First-principles data

Calculations on Pb2Zn4SSe5 (Cm) with HSE06 yield a V/N of 26.7 Å3/atom. Calculations on C8H26Al2N4 (P-1) with r2SCAN+rVV10 yield a V/N of 8.1 Å3/atom. Calculations on Co2CrCuO4 (C2/m) with PET-OMat-S (machine-learned potential) yield a V/N of 10.5 Å3/atom. With vdW-DF-cx, we obtain for BiOPSr4 (I4mm) a V/N of 28.8 Å3/atom. With PBEsol, we obtain for MnO4Zr (P2_1/c) (at 3 GPa) a V/N of 10.7 Å3/atom. With PBEsol, we obtain for ZrCo2P2 (I4/mmm) a V/N of 12.4 Å3/atom. Calculations on cubic perovskite FeO3Sr (Pm-3m) (-1% biaxial strain in the (111) plane) with PBEsol yield a V/N of 10.8 Å3/atom. With HSE06, we obtain for BiCa2NbO6 (C2/m) (-2% uniaxial strain along [010]) a V/N of 13.7 Å3/atom. With HSE06+D3, we obtain for C14H4Se12 (P2_1) a V/N of 18.9 Å3/atom. With rVV10, we obtain for C10H16N2O3Se4 (C2/c) a V/N of 11.1 Å3/atom. With HSE06, we obtain for Br2HIn (I4/mcm) a V/N of 28.7 Å3/atom. With PBEsol, we obtain for CoGe2IrTa2 (Pmc2_1) (-1.2% biaxial strain in the (100) plane) a V/N of 14.3 Å3/atom.